Computed values

TASK gives a Fe_Pt center in a sheet of PtS2 (8.33% Fe doping) a M_tot per cell of 4 μB and a largest local magnetic moment (spin contribution) of 3.573 μB.

MS1 gives an Ag_Cd center in ordered Cd0.5Zn0.5O (Pna21, orthorhombic) (1 of 8 replaced) a M_tot per cell of 1 μB and a largest local magnetic moment (spin contribution) of 0.338 μB.

r2SCAN+rVV10 gives Pd substituting for Ni in Ni2VPO7 (Cm) (1 in 6) (remark: doubtful: a missing or small moment may come from starting with too little spin, or none) a M_tot per cell of 10 μB.

r2SCAN+D4 gives a V_As^0 center (site 2 of 5) in Ga6As5Sb (P3m1, trigonal) (supercell size: 36 atoms) (remark: doubtful) a M_tot per cell of 0.500 μB and a largest local magnetic moment (spin contribution) of 0.064 μB.

r2SCAN+rVV10 predicts that an Y_Mg center in MgVO2 (C2/m, monoclinic) (1 of 8 replaced) has a M_tot per cell of 0.917 μB and a largest local magnetic moment (spin contribution) of 2.295 μB.

HISS predicts that a V_S^0 center in In2CuMnS4 (I-42m, tetragonal) (supercell size: 32 atoms) has a M_tot per cell of 18 μB and a largest local magnetic moment (spin contribution) of 4.488 μB.

MVS predicts that a Pd_Ag center in AgC4N3 (Ima2, orthorhombic) (1 of 4 replaced) has a M_tot per cell of 1 μB and a largest local magnetic moment (spin contribution) of 0.840 μB.

hybrid DFT (HSE06) gives a V_Zr^0 center (next to 1 Ga, 12 Mn and 3 Zr) in Zr3Mn8Ga (P3m1, trigonal) (supercell size: 36 atoms) (remark: doubtful: the cells may be in different spin or electronic states, so their differences needn't come from the stated change) a M_tot per cell of 55.62 μB and a largest local magnetic moment (spin contribution) of 3.399 μB.

rVV10 gives a Se_Cu center in CuSiO3 (Pmma, orthorhombic) (1 of 8 replaced) (remark: not the ground state) a M_tot per cell of 7 μB and a largest local magnetic moment (spin contribution) of 0.673 μB.

DFT (LDA) predicts that a V_Sr^0 center in ordered RbSr0.5Ca0.5As (P-4m2, tetragonal) (supercell size: 24 atoms) has a M_tot per cell of 1.977 μB and a largest local magnetic moment (spin contribution) of 0.160 μB.

WC gives BGe5N8 (P1, triclinic) (widely separated impurity pair) (remark: doubtful: the moment doesn't fit the electron count, so bands are partly filled on this k-mesh) a M_tot per cell of 1.499 μB and a largest local magnetic moment (spin contribution) of 0.323 μB.

revM06 gives a Re_Ga center in hexagonal InGaO3 (P63/mmc, hexagonal) (25% Re doping) (remark: doubtful: the moment doesn't fit the electron count, so bands are partly filled on this k-mesh) a M_tot per cell of 0.625 μB and a largest local magnetic moment (spin contribution) of 0.509 μB.

DFT (r2SCAN) gives a Mg_Ga center in GaAl5As2Sb4 (P3m1, trigonal) (1 of 4 replaced) (remark: doubtful: the moment doesn't fit the electron count, so bands are partly filled on this k-mesh) a M_tot per cell of 0.556 μB and a largest local magnetic moment (spin contribution) of 0.065 μB.

DFT (r2SCAN) gives a Sb_Pt center in Sr3CuPtO6 (C2/c, monoclinic) (1 of 4 replaced) (remark: not the ground state) a M_tot per cell of 3 μB and a largest local magnetic moment (spin contribution) of 0.578 μB.

DFT (r2SCAN) predicts that a V_Al^0 center (site 2 of 3) in ordered In0.4Al0.6N (R3m, rhombohedral) (supercell size: 40 atoms) has a M_tot per cell of 3 μB.

DFT (r2SCAN) predicts that a N_O center (4-fold site) in Ba2Sc2O5 (Cm, monoclinic) (1 of 20 replaced) has a M_tot per cell of 1 μB and a largest local magnetic moment (spin contribution) of 0.694 μB.